According to r2SCAN ΔSCF, an O atom (bonded to 4 Hf at 2.05 to 2.69 Å; 2.1 Å from the defect's centre; 3.4 Å into the amorphous HfO2 from the electrode's outer plane) at an O vacancy (2.2 Å into the amorphous HfO2 from the electrode's outer plane) in a stack of HfO$_2$ (amorphous) between the (0001) faces of two ruthenium electrodes (remark: atoms' shifts narrowly missed their lab check; one small model of the interface; the stack has a lower, rebuilt form; includes a wider rearrangement of the stack) has an O 1s CLS vs. the same atom with the defect absent of 0.33 eV.
At the detailed balance with unit sticking on optB88-vdW//rev-vdW-DF2 level, the CH$_3$CHCH$_2$ adsorbate on the N/Ti-terminated TiN(100) facet (remark: the same calculation in rev-vdW-DF2 missed its lab check on binding energies) shows a desorption rate constant at 200 °C, log10(k/s⁻¹) of 10.4, a desorption rate constant at 300 °C, log10(k/s⁻¹) of 11.4 and a desorption rate constant at 400 °C, log10(k/s⁻¹) of 12.0.